| Formula | System | Theory | Remark | Core-level C 1s binding-energy shift (relative to C bonded to 3 H and C in gaseous Mo(NtBu)2(NMe2)2) [eV] | Initial-state part of the C 1s shift (relative to C bonded to 3 H and C in gaseous Mo(NtBu)2(NMe2)2) [eV] | Final-state (screening) part of the C 1s shift (relative to C bonded to 3 H and C in gaseous Mo(NtBu)2(NMe2)2) [eV] |
|---|---|---|---|---|---|---|
| non-crystalline SiO₂ carrying 4.1 fluorine atoms per nm² of surface | C atom (bonded to 3 H and C; one of 6 alike) of intact adsorbed Mo(NtBu)2(NMe2)2, coverage 0.69 per nm² | r2SCAN ΔSCF on r2SCAN+rVV10 geometries | not checked against measurements; one small patch, and a learned potential made the glass; the surface is metastable, as it has a lower form | 0.77 | 1.23 | -0.46 |